DFT results

PBEsol predicts that rhombohedral ZrTiN2 [R-3m] has a ΔEf of -1.91 eV/atom.
PBE gives hexagonal Al4AsPS3 [P-6m2] a ΔEf of -0.45 eV/atom.
PBE gives hexagonal HfZrN2 [P-6m2] a ΔEf of -1.72 eV/atom.
LDA predicts that trigonal Ge2InGaTe5 [P3m1] (remark: doubtful: it includes the strain energy of another functional's geometry) has a ΔEf of -0.10 eV/atom.
PBE+D3 predicts that orthorhombic Ag2IBr [Imm2] has a ΔEf of -0.45 eV/atom.
PBEsol gives trigonal Al5BN6 [P3m1] a ΔEf of -1.32 eV/atom.
LDA predicts that trigonal ScGe2SbSe5 [P3m1] has a ΔEf of -0.65 eV/atom.
MACE-MPA-0 (machine-learned potential) gives CaCNi3 [Pm-3m] a ΔEf of -0.05 eV/atom.